Calculated properties

CuFeSe$_{2}$ in P$\bar{4}$2m, No. 111 by r²SCAN => net spin moment 0.00 μB/atom
Ni4Pd11CdSe2 in P4/mmm by r²SCAN (remark: the magnetic order is undecided) => net spin moment 0.24 μB/atom